Computed values

Formula & Space group & Functional & Result & experiment \\
\hline
In$_3$Ho & #221 & DFT-r2SCAN & holmium phonon band centre 95 cm-1; indium phonon band centre 95 cm-1 & - \\
rhombohedral Sb$_2$Se$_3$ & #166 & r2SCAN+rVV10 & centroid of the phonon DOS 105 cm-1; Debye temperature Θ$_D$ based on the mean phonon frequency ⟨ω⟩ 201 K; width of the widest forbidden frequency range between phonon bands 0 cm-1; zero-point energy correction 19.5 meV per atom; mass-specific isochoric heat capacity at 298 K 0.253 J g⁻¹ K⁻¹ & Sb2Se3 (phase not stated): Debye temperature 240 K (80 K) \\
In2Te3 & Imm2 & r2SCAN+rVV10 & indium phonon band centre 114 cm-1; tellurium phonon band centre 97 cm-1 & - \\
Ni$_3$P$_2$Se$_8$ & #164 & r2SCAN+rVV10 & nickel phonon band centre 197 cm-1; phosphorus phonon band centre 361 cm-1; selenium phonon band centre 147 cm-1 & - \\
ZnCu$_2$CaBa$_2$O$_6$ & #123 & DFT-r2SCAN & barium phonon band centre 107 cm-1; calcium phonon band centre 217 cm-1; copper phonon band centre 223 cm-1; zinc phonon band centre 176 cm-1; oxygen phonon band centre 355 cm-1 & - \\
ReInSr$_2$O$_6$ & #14 & DFT-r2SCAN & strontium phonon band centre 129 cm-1; indium phonon band centre 184 cm-1; rhenium phonon band centre 192 cm-1; oxygen phonon band centre 383 cm-1 & - \\
La$_3$BS$_6$ & #36 & DFT-r2SCAN & lanthanum phonon band centre 108 cm-1; boron phonon band centre 517 cm-1; sulfur phonon band centre 230 cm-1 & - \\
spinel Sn3N4 & Fd-3m & DFT-r2SCAN & tin phonon band centre 191 cm-1; nitrogen phonon band centre 530 cm-1 & - \\
Zr$_3$Y$_4$O$_{12}$ & #1 & DFT-r2SCAN & yttrium phonon band centre 196 cm-1; zirconium phonon band centre 218 cm-1; oxygen phonon band centre 422 cm-1 & - \\
CrCu$_3$O$_6$ & #148 & DFT-r2SCAN & centroid of the phonon DOS 333 cm-1; Debye temperature Θ$_D$ based on the mean phonon frequency ⟨ω⟩ 639 K; width of the widest forbidden frequency range between phonon bands 6 cm-1; zero-point energy correction 61.9 meV per atom; mass-specific isochoric heat capacity at 298 K 0.582 J g⁻¹ K⁻¹ & - \\
MgCdSeS & P3m1 & r2SCAN+rVV10 & magnesium phonon band centre 241 cm-1; cadmium phonon band centre 104 cm-1; selenium phonon band centre 151 cm-1; sulfur phonon band centre 230 cm-1 & - \\
Zr3N2 & Immm & DFT-r2SCAN & zirconium phonon band centre 189 cm-1; nitrogen phonon band centre 476 cm-1 & - \\
SnCs$_2$S$_3$ & #12 & r2SCAN+rVV10 & cesium phonon band centre 53 cm-1; tin phonon band centre 146 cm-1; sulfur phonon band centre 200 cm-1 & - \\
Ca$_5$SrO$_6$ & #12 & DFT-r2SCAN & strontium phonon band centre 163 cm-1; calcium phonon band centre 232 cm-1; oxygen phonon band centre 338 cm-1 & - \\
ReTeS & #216 & DFT-r2SCAN & centroid of the phonon DOS 214 cm-1; Debye temperature Θ$_D$ based on the mean phonon frequency ⟨ω⟩ 410 K; width of the widest forbidden frequency range between phonon bands 112 cm-1; zero-point energy correction 39.7 meV per atom; mass-specific isochoric heat capacity at 298 K 0.194 J g⁻¹ K⁻¹ & - \\
NiCuF$_4$ & #14 & r2SCAN+U & copper phonon band centre 214 cm-1; nickel phonon band centre 235 cm-1; fluorine phonon band centre 306 cm-1 & - \\